According to PBEsol+SOC, NaCaLuH6 (space group P-6) (remark: doubtful) has a CBM effective mass of 1.07 m_e.
At the r2SCAN-L level, MgHgS2 (space group I-42d) shows an E_f of -0.87 eV per atom.
According to LDA, LaCuOS (lanthanum copper oxysulfide) (space group P4/nmm) (at 5 GPa) has a theoretical minimum direct band gap of 1.659 eV. As measured, LaCuOS (P4/nmm) at ambient pressure has an optical gap of 3.1 eV (reflectivity).
At the EAM (force field) level, Ti2CoAl3 (space group R-3m) (at 2 GPa) (remark: doubtful: it relaxed to a cell whose proportions differ from the given one's by over 8%; without LO-TO splitting) shows a highest phonon wavenumber at q = 0 (without LO–TO splitting) of 452 1/cm.
At the GGA-PBEsol level, In3GaP4 (space group P-4m2) (remark: without LO-TO splitting) shows a highest phonon wavenumber at q = 0 (without LO–TO splitting) of 342 1/cm.
At the AM05 level, MoWAu10 (space group C2/m) shows an average DOS within approximately ±0.4 eV of the Fermi level of 0.807 states/eV per atom, a spin polarisation in the vicinity of the Fermi level of -0.53 % and a largest on-site spin moment of 1.610 μB.
At the HSEsol level, ZnGeO3 (zinc metagermanate) (space group Amm2) (+2% uniaxial strain along [010]) shows a theoretical E_gap of 3.20 eV.
According to HSE, CdHgZn2Te4 (space group Cm) (+2% uniaxial strain along [100], other dimensions held) (remark: without LO-TO splitting) has a highest phonon wavenumber at q = 0 (without LO–TO splitting) of 166 1/cm.
At the optPBE-vdW level, SrZn3Al (space group I4mm) shows an E_f of -0.28 eV per atom.
At the AFQMC level, CaF2 (calcium difluoride) (space group Fm-3m) shows a crystal binding energy relative to isolated atoms of 5.446 eV per atom. Measurements on it find a cohesive energy of 370 kcal/mol (total bonding energy per mole of formula units).
According to r²SCAN, SrV2O6 (strontium metavanadate) (space group C2/m) (remark: without LO-TO splitting) has a highest phonon wavenumber at q = 0 (without LO–TO splitting) of 930 1/cm.
At the GGA-PBEsol level, In4AsBi3 (space group R3m) shows a lowest zone-centre optic mode frequency (negative when imaginary) of 20.15 1/cm.
At the GGA-PBEsol level, CaRh2GaSi (space group I4mm) shows an elastic modulus C33 of 168.4 GPa, an elastic modulus C44 of 54.76 GPa, a Drude plasma energy ħω_p averaged over directions of 4.588 eV, a basal-plane Drude plasma energy ħω_p of 4.126 eV, an unscreened plasma frequency along c of 5.394 eV and a directionally averaged resistivity–mean free path product of 14.06 10⁻¹⁶ Ω m².
At the PET-MAD-S 1.6 (machine-learned potential) level, K2CuBr (space group Cmcm) shows an E_f of -0.83 eV per atom.
According to r2SCAN+rVV10, MnSnTaS6 (space group P3m1) has a calculated density of 4.968 g/cc, an average distance from each atom to its closest neighbor of 2.460 Å, a cell length a of 3.476 Å, a cell length c of 17.47 Å and a mean bond length between the Mn site and its 6 nearest neighbours of 2.370 Å.
According to GGA-PBEsol, RuCoPbO6 (space group P312) (at 4 GPa) (remark: doubtful; without LO-TO splitting) has a highest phonon wavenumber at q = 0 (without LO–TO splitting) of 665 1/cm.